DFT results

| Crystal | Space group | Case | Functional | Remark | Result |
|---|---|---|---|---|---|
| Rh4Ni5 | - | (100) thin film, approximately 8 Å thick, {110} in cubic notation, with cobalt replacing the outermost nickel | PBEsol | - | mean nearest-neighbour distance 2.452 Å; vertical height h between the lowest and highest atoms 6.351 Å; nearest-neighbour distance from a substitution site to the rest of the slab 2.339 Å |
| WMo2Ge6 | Immm | (010) surface, 12.3 Å film | r2SCAN | - | mean nearest-neighbour distance 2.655 Å; z_max − z_min of the slab's atomic positions 10.83 Å; minimum interatomic distance 2.621 Å |
| La6Sn3O2 | I4/mmm | (101) slab, 4.8 Å thin film | r2SCAN | - | mean nearest-neighbour distance 2.647 Å; z_max − z_min of the slab's atomic positions 3.795 Å; minimum interatomic distance 2.326 Å |
| MnFeAs | F-43m | (110) slab, 9.6 Å thin film | PBEsol | doubtful | mean nearest-neighbour distance 2.285 Å; z_max − z_min of the slab's atomic positions 7.873 Å; minimum interatomic distance 2.138 Å |
| MgHf4In5 | P4/mmm | (101) slab, 12.2 Å thin film | r2SCAN | - | mean nearest-neighbour distance 3.021 Å; z_max − z_min of the slab's atomic positions 11.39 Å; minimum interatomic distance 2.912 Å |
| HfPtPd2 | Cmcm | (001) slab, 4.6 Å thin film | r2SCAN | - | mean nearest-neighbour distance 2.639 Å; z_max − z_min of the slab's atomic positions 2.392 Å; minimum interatomic distance 2.591 Å |
| CaBiO2Cl | P2_1/m | (010) slab, 8.2 Å thin film | HSE06 | - | mean nearest-neighbour distance 2.255 Å; z_max − z_min of the slab's atomic positions 6.215 Å; minimum interatomic distance 2.035 Å |
| MgNbPt2 | P4/mmm | (110) surface, 10.1 Å film | r2SCAN | - | mean nearest-neighbour distance 2.748 Å; z_max − z_min of the slab's atomic positions 8.815 Å; minimum interatomic distance 2.717 Å |